First-principles data

1. Ca3Ir2As4 (C2/m): r²SCAN electron occupation of the 5d subshell per iridium atom 8.0, band center ε_5d − EF of occupied Ir states -3.43 eV, electron occupation of the 4s subshell per arsenic atom 1.8, band center ε_4s − EF of occupied As states -11.44 eV, electron occupation of the 4p subshell per arsenic atom 4.0, band center ε_4p − EF of occupied As states -3.50 eV
2. C22H20Mn2N4O12P2 (#2): r²SCAN+rVV10 electron occupation of the 2p subshell per carbon atom 2.5, carbon 2p band centre (filled states only, valence band top at zero) -6.18 eV, electron occupation of the 3p subshell per phosphorus atom 1.1, phosphorus 3p band centre (filled states only, valence band top at zero) -7.42 eV, electron occupation of the 2p subshell per oxygen atom 4.9, oxygen 2p band centre (filled states only, valence band top at zero) -5.11 eV
3. Na3P11 (#60): r²SCAN electron occupation of the 3p subshell per phosphorus atom 3.5, phosphorus 3p band centre (filled states only, valence band top at zero) -3.21 eV
4. La2CuFeO6 (#14): r²SCAN+U electron occupation of the 5d subshell per lanthanum atom 1.1, lanthanum 5d band centre (filled states only, valence band top at zero) -3.22 eV, electron occupation of the 4f subshell per lanthanum atom 0.2, lanthanum 4f band centre (filled states only, valence band top at zero) -2.35 eV, electron occupation of the 3d subshell per copper atom 9.0, copper 3d band centre (filled states only, valence band top at zero) -4.67 eV
5. Nd(SeO3)Cl (#62): r²SCAN electron occupation of the 2p subshell per oxygen atom 4.8, oxygen 2p band centre (filled states only, valence band top at zero) -2.59 eV
6. CuZn2Ga (#63): r²SCAN electron occupation of the 3d subshell per copper atom 9.7, band center ε_3d − EF of occupied Cu states -4.29 eV, electron occupation of the 3d subshell per zinc atom 10, band center ε_3d − EF of occupied Zn states -8.14 eV, electron occupation of the 4s subshell per gallium atom 1.5, band center ε_4s − EF of occupied Ga states -7.13 eV
7. ScZr2In (#63): r²SCAN electron occupation of the 3d subshell per scandium atom 1.8, band center ε_3d − EF of occupied Sc states -1.24 eV, electron occupation of the 4d subshell per zirconium atom 3.1, band center ε_4d − EF of occupied Zr states -1.29 eV, electron occupation of the 5s subshell per indium atom 1.2, band center ε_5s − EF of occupied In states -6.08 eV
8. LaPdPt4 (#187): r²SCAN electron occupation of the 5d subshell per lanthanum atom 1.9, band center ε_5d − EF of occupied La states -3.30 eV, electron occupation of the 4f subshell per lanthanum atom 0.2, band center ε_4f − EF of occupied La states -2.26 eV, electron occupation of the 4d subshell per palladium atom 9.2, band center ε_4d − EF of occupied Pd states -2.96 eV
9. Ti3Mo3B4 (#38): r²SCAN electron occupation of the 3d subshell per titanium atom 2.8, band center ε_3d − EF of occupied Ti states -1.93 eV, electron occupation of the 4d subshell per molybdenum atom 5.2, band center ε_4d − EF of occupied Mo states -2.85 eV, electron occupation of the 2p subshell per boron atom 2.5, band center ε_2p − EF of occupied B states -3.71 eV
10. Sn6NbOF15 (#9): r²SCAN electron occupation of the 5s subshell per tin atom 1.7, tin 5s band centre (filled states only, valence band top at zero) -3.04 eV, electron occupation of the 5p subshell per tin atom 0.8, tin 5p band centre (filled states only, valence band top at zero) -3.23 eV, electron occupation of the 4d subshell per niobium atom 2.3, niobium 4d band centre (filled states only, valence band top at zero) -5.23 eV
11. Rb2TiI6 (Fm-3m): r²SCAN+rVV10 electron occupation of the 4p subshell per rubidium atom 6.0, rubidium 4p band centre (filled states only, valence band top at zero) -10.46 eV, electron occupation of the 3d subshell per titanium atom 2.6, titanium 3d band centre (filled states only, valence band top at zero) -2.44 eV, electron occupation of the 5p subshell per iodine atom 5.4, iodine 5p band centre (filled states only, valence band top at zero) -1.73 eV
12. C8H8Cl2N4Zn (#68): r²SCAN+rVV10 electron occupation of the 3d subshell per zinc atom 10, zinc 3d band centre (filled states only, valence band top at zero) -4.49 eV, electron occupation of the 2p subshell per carbon atom 2.8, carbon 2p band centre (filled states only, valence band top at zero) -5.65 eV, electron occupation of the 2p subshell per nitrogen atom 3.6, nitrogen 2p band centre (filled states only, valence band top at zero) -5.00 eV
13. C12H22N4O2 (#43): r²SCAN+rVV10 electron occupation of the 2p subshell per nitrogen atom 3.4, nitrogen 2p band centre (filled states only, valence band top at zero) -4.87 eV
14. Hf2PtCu3 (#99): r²SCAN electron occupation of the 5d subshell per hafnium atom 3.2, band center ε_5d − EF of occupied Hf states -2.99 eV, electron occupation of the 5d subshell per platinum atom 8.9, band center ε_5d − EF of occupied Pt states -4.00 eV, electron occupation of the 3d subshell per copper atom 9.7, band center ε_3d − EF of occupied Cu states -3.62 eV
15. CdIn2SnBr6 (#99): r²SCAN+rVV10 electron occupation of the 4d subshell per cadmium atom 10, cadmium 4d band centre (filled states only, valence band top at zero) -8.81 eV, electron occupation of the 5s subshell per indium atom 2.0, indium 5s band centre (filled states only, valence band top at zero) -3.36 eV, electron occupation of the 5p subshell per indium atom 0.7, electron occupation of the 5s subshell per tin atom 1.9
16. ScMgAl4 (#216): r²SCAN electron occupation of the 3d subshell per scandium atom 1.9, band center ε_3d − EF of occupied Sc states -1.55 eV, electron occupation of the 3p subshell per aluminum atom 2.5, band center ε_3p − EF of occupied Al states -3.64 eV
17. Y2Au3GaAl4 (P-4m2): r²SCAN electron occupation of the 4p subshell per gallium atom 2.4, band center ε_4p − EF of occupied Ga states -3.68 eV, electron occupation of the 3p subshell per aluminum atom 2.4, band center ε_3p − EF of occupied Al states -3.48 eV
18. CaSnP4O12 (#15): r²SCAN electron occupation of the 2p subshell per oxygen atom 4.9, oxygen 2p band centre (filled states only, valence band top at zero) -4.19 eV
19. C24H28I2N4Pd (#2): r²SCAN+rVV10 electron occupation of the 2p subshell per nitrogen atom 3.0, nitrogen 2p band centre (filled states only, valence band top at zero) -6.24 eV, electron occupation of the 1s subshell per hydrogen atom 0.7, hydrogen 1s band centre (filled states only, valence band top at zero) -5.83 eV, electron occupation of the 4d subshell per palladium atom 9.0, palladium 4d band centre (filled states only, valence band top at zero) -1.88 eV
20. NbPdPtAl (P4mm): r²SCAN electron occupation of the 4d subshell per niobium atom 4.2, band center ε_4d − EF of occupied Nb states -2.37 eV, electron occupation of the 4d subshell per palladium atom 9.3, band center ε_4d − EF of occupied Pd states -4.12 eV, electron occupation of the 5d subshell per platinum atom 9.0, band center ε_5d − EF of occupied Pt states -4.52 eV
21. RhIr4Al5 (#123): r²SCAN electron occupation of the 4d subshell per rhodium atom 8.5, band center ε_4d − EF of occupied Rh states -3.70 eV, electron occupation of the 5d subshell per iridium atom 8.2, band center ε_5d − EF of occupied Ir states -4.19 eV, electron occupation of the 3p subshell per aluminum atom 2.1, band center ε_3p − EF of occupied Al states -5.59 eV
22. Li2MnSnS4 (#7): r²SCAN electron occupation of the 3d subshell per manganese atom 5.3, manganese 3d band centre (filled states only, valence band top at zero) -2.11 eV, electron occupation of the 5s subshell per tin atom 1.2, tin 5s band centre (filled states only, valence band top at zero) -8.24 eV, electron occupation of the 5p subshell per tin atom 2.0, electron occupation of the 3p subshell per sulfur atom 5.0
23. Tl2AgSbSe4 (C2): r²SCAN+rVV10 electron occupation of the 6s subshell per thallium atom 1.9, thallium 6s band centre (filled states only, valence band top at zero) -4.71 eV, electron occupation of the 6p subshell per thallium atom 1.0, electron occupation of the 4d subshell per silver atom 9.8, silver 4d band centre (filled states only, valence band top at zero) -3.68 eV, electron occupation of the 5s subshell per antimony atom 1.5
24. Y2Pd4In3 (#64): r²SCAN electron occupation of the 5p subshell per indium atom 2.2, band center ε_5p − EF of occupied In states -2.92 eV
25. C16H16N6 (#14): r²SCAN+rVV10 electron occupation of the 2p subshell per carbon atom 2.7, carbon 2p band centre (filled states only, valence band top at zero) -6.03 eV, electron occupation of the 1s subshell per hydrogen atom 0.7, hydrogen 1s band centre (filled states only, valence band top at zero) -6.12 eV, electron occupation of the 2p subshell per nitrogen atom 3.4, nitrogen 2p band centre (filled states only, valence band top at zero) -4.41 eV
26. GaAl2(PO4)3 (#5): r²SCAN electron occupation of the 3p subshell per phosphorus atom 1.0, phosphorus 3p band centre (filled states only, valence band top at zero) -5.01 eV, electron occupation of the 2p subshell per oxygen atom 5.1, oxygen 2p band centre (filled states only, valence band top at zero) -2.56 eV
27. Cs2TcICl5 (#107): r²SCAN+rVV10 electron occupation of the 3p subshell per chlorine atom 5.5, chlorine 3p band centre (filled states only, valence band top at zero) -2.31 eV
28. VNi4Pt4 (#1): r²SCAN electron occupation of the 3d subshell per vanadium atom 3.8, band center ε_3d − EF of occupied V states -2.58 eV, electron occupation of the 3d subshell per nickel atom 8.8, band center ε_3d − EF of occupied Ni states -2.02 eV, electron occupation of the 5d subshell per platinum atom 9.0, band center ε_5d − EF of occupied Pt states -4.01 eV
29. La2Ni12P5 (#11): r²SCAN electron occupation of the 5d subshell per lanthanum atom 2.4, band center ε_5d − EF of occupied La states -3.21 eV, electron occupation of the 4f subshell per lanthanum atom 0.2, band center ε_4f − EF of occupied La states -2.10 eV, electron occupation of the 3d subshell per nickel atom 8.8, band center ε_3d − EF of occupied Ni states -2.21 eV
30. Ba2LaCo2TaO8 (#10): r²SCAN+U electron occupation of the 5p subshell per barium atom 5.9, barium 5p band centre (filled states only, valence band top at zero) -12.06 eV, electron occupation of the 5d subshell per lanthanum atom 1.2, lanthanum 5d band centre (filled states only, valence band top at zero) -3.40 eV, electron occupation of the 4f subshell per lanthanum atom 0.2, lanthanum 4f band centre (filled states only, valence band top at zero) -2.23 eV
31. NdPdBi (#216): r²SCAN+rVV10 electron occupation of the 6p subshell per bismuth atom 3.6, bismuth 6p band centre (filled states only, valence band top at zero) -2.77 eV
32. AcRhTeO6 (P312): r²SCAN electron occupation of the 4d subshell per rhodium atom 7.3, rhodium 4d band centre (filled states only, valence band top at zero) -1.98 eV, electron occupation of the 6d subshell per actinium atom 0.9, actinium 6d band centre (filled states only, valence band top at zero) -4.25 eV, electron occupation of the 5f subshell per actinium atom 0.4, actinium 5f band centre (filled states only, valence band top at zero) -3.59 eV